We ran r²SCAN on Sb at the Σ7 (321)[-111] symmetric tilt grain boundary in bcc Mo (one solute atom per 0.93 nm²) (remark: not checked against measurements) and found that its free-surface segregation energy, ΔE_seg^FS, relative to substitutional solute in bulk Mo, for the lowest-energy site on either fracture surface (negative = segregation favored) is -3.40 eV.